Calculated properties

| Formula | Space group | Case | Theory | Result |
|---|---|---|---|---|
| tetragonal TiSiO4 | #109 | - | GW (G₀W₀@PBE) | calculated band gap 3.28 eV |
| rhombohedral MgCdZn3O5 | #160 | +3% equibiaxial strain in (10-10), other strain components zero | GGA-PBE | mean distance to the nearest neighbour 2.052 Å; shortest distance from Cd to its first shell of neighbours 2.213 Å; longest distance from Cd to its first shell of neighbours 2.293 Å |
| Sc2YAlN4 | Cm | on the lattice of Sc2AlInN4 | B3LYP | calculated smallest direct gap 2.793 eV |
| cubic CoTi | #221 | - | revPBE | net magnetic moment 0.40 μB/atom |
| cubic VMn | #221 | - | GGA-PBEsol | density of states at the Fermi level 0.286 states/eV per atom; mean Fermi velocity 5.970 10⁵ m/s |
| trigonal NbMo3S7Se | #156 | under an applied pressure of 4 GPa | GFN1-xTB (tight binding) | density of states within about 0.4 eV of the Fermi level 0.289 states/eV per atom |
| rhombohedral ordered CdS0.5Se0.5 | #160 | - | Stillinger-Weber (force field) | volume 26.2 Å³/atom |
| hexagonal MnIn2TiO6 | #187 | - | MACE-MPA-0 (machine-learned potential) | volume 12.6 Å³/atom |